transition-state theory on ωB97M-V//r2SCAN+rVV10 gives the reaction OH* + HCOOH → O2CH* + H2O on amorphous SiO2 with 4.1 OH per nm² (1.45 nm² cell, gas at 10 Pa) (remark: not checked against measurements; one patch of a glass that a learned potential made; other bonds change too; the slab has a lower form; with estimated vibrations) a Arrhenius activation energy of desorption of the gaseous product (250 °C) of 0.39 eV and a log10 of the rate constant of desorption of the gaseous product in s⁻¹ (250 °C) of 11.9.
transition-state theory on optB88-vdW//r2SCAN+rVV10 gives the reaction [C4H10O3P]* + Ru(tmm)(CO)3 → [C4H10O3P]Ru(tmm)(CO)2* + CO (Ru(tmm)(CO)3 = tricarbonyl(trimethylenemethane)ruthenium) at a full inhibitor layer of butylphosphonic acid (bound by BuPO3H2 + OH* → PC4H10O3* + H2O; 3.3 per nm²), less one molecule per cell, on amorphous HfO$_2$ with 6.7 OH per 100 Å² of surface (1.19 nm² cell, gas at 10 Pa) (remark: not checked against measurements; one patch of a glass that a learned potential made; the separated products may be too high; with estimated vibrations) a Arrhenius activation energy of desorption of the gaseous product (250 °C) of 0.16 eV and a log10 of the rate constant of desorption of the gaseous product in s⁻¹ (250 °C) of 12.4.
transition-state theory on rev-vdW-DF2//r2SCAN+rVV10 gives the reaction [C5H7O2]* + Mo(C6H6)2 → [C5H7O2]Mo(C6H6)* + C6H6 at a full inhibitor layer of acetylacetone (enol) (bound by Hacac + OH* → C5H7O2* + H2O; 3.6 per nm²), less one molecule per cell, on amorphous Al$_2$O$_3$ with 7.2 OH per 100 Å² of surface (1.11 nm² cell, gas at 10 Pa) (remark: not checked against measurements; one patch of a glass that a learned potential made; the slab has a lower form; with estimated vibrations) a Arrhenius activation energy of desorption of the gaseous product (250 °C) of 0.28 eV and a log10 of the rate constant of desorption of the gaseous product in s⁻¹ (250 °C) of 12.7.
transition-state theory on HSE06-D3(BJ)//r2SCAN+rVV10 predicts that the reaction N-H* + SiHCl3 → N-SiHCl2* + HCl on a-Si$_3$N$_4$ surface bearing 4.3 NH$_2$ groups and 4.3 NH groups per nm² (1.16 nm² cell, gas at 10 Pa) (remark: not checked against measurements; its edge-sharing tetrahedra may be unusually reactive; one patch of a glass that a learned potential made; the adsorbed by-product has given its proton to another atom; the slab has a lower form) has a Arrhenius activation energy of desorption of the gaseous product (250 °C) of 0.74 eV and a log10 of the rate constant of desorption of the gaseous product in s⁻¹ (250 °C) of 9.3.